Simulation summary

r2SCAN+rVV10 predicts that the band of the Ge-Cl stretch of Cl bonded to Ge (one mode per cell) at the reacting site before the step Cl* + H* → HCl(g) (at neighbouring atoms of two dimers in one row (Ge-Cl and Ge-H)) on (2×1)-reconstructed Si(001) with all other surface sites left bare (2.4 nm² cell) has a harmonic vibrational wavenumber ν̃ of 371 cm-1 and a harmonic frequency with H replaced by D of 371 cm-1.
PBEsol at r2SCAN's lattice gives a Si self-interstitial (Siᵢ) in alpha-quartz SiO₂ (space group P3₂21) (charge +2, C1 symmetry, local vibrational mode: the 2nd highest of 3 found about its light atoms, mostly of atoms other than the defect's Si, in a phonon gap) (remark: its lab check passed, but had no case like this; further local modes may be missing) an ω_harm of 978 cm-1.